| Formula | System | Method | Remark | Result |
|---|---|---|---|---|
| surface obtained by adding 13.5 F atoms per nm² to pristine Si(100) with tilted dimers in p(2×2) order | one impact of a neutral 50 eV Ar atom, incident along the normal, on a line that passes 1.99 Å from F 0.9 Å above the top and 1.23 Å from F 0.2 Å below the top, slab at 0 K | r2SCAN | not checked against measurements; a longer run might end differently; one trajectory, not a mean | ΔE_lasting = E(relaxed slab with Ar) + E(whatever left it, at rest) − E(untouched slab) − E(free Ar) 6.31 eV |
| NH2- and NH-containing a-Si3N4 in a rearranged atomic configuration | one impact of a neutral 5 eV H atom, incident along the normal, aimed at a point 0.1 Å from the highest Si atom, on a line that passes 0.60 Å from H 0.7 Å above the top and 0.66 Å from N at the top, slab at 0 K | RPBE on r2SCAN geometries | not checked against measurements; a longer run might end differently; one trajectory, not a mean; a learned potential made the glass; too near zero to tell its sign | ΔE_lasting = E(relaxed slab with H) + E(whatever left it, at rest) − E(untouched slab) − E(free H) -0.02 eV |
| GaN(0001) carrying 3 Cl per 4 outermost Ga | one impact of a neutral 25 eV Ar atom, perpendicular incidence, path 1.42 Å from Cl lying 1.8 Å above the top and 0.16 Å from Ga lying 0.1 Å below the top, slab temperature 0 K | r2SCAN | not checked against measurements; one trajectory, not a mean; too near zero to tell its sign | E_final − E_initial (relaxed slab + outgoing species at rest vs. untouched slab + free projectile) 0.08 eV |
| α-quartz SiO2(0001) with 9.7 geminal silanols per nm² after 9.7 OH per nm² were exchanged for F | one impact of a neutral 50 eV Ar atom, normal incidence, aimed 0.1 Å from the highest Si atom, on a line passing 0.91 Å from an F 1.3 Å above the top and 0.10 Å from an Si at the top, slab at 0 K | PBEsol on r2SCAN geometries | not checked against measurements; one trajectory, not a mean | E_final − E_initial (relaxed slab + outgoing species at rest vs. untouched slab + free projectile) 7.14 eV |
| bare monoclinic HfO2(-111) | one impact of a neutral 25 eV Br atom, incident along the normal, on a line that passes 0.80 Å from O 1.2 Å below the top and 1.59 Å from Hf 1.2 Å below the top, slab at 0 K | RPBE on r2SCAN geometries | not checked against measurements; one trajectory, not a mean | ΔE_lasting = E(relaxed slab with Br) + E(whatever left it, at rest) − E(untouched slab) − E(free Br) -0.36 eV |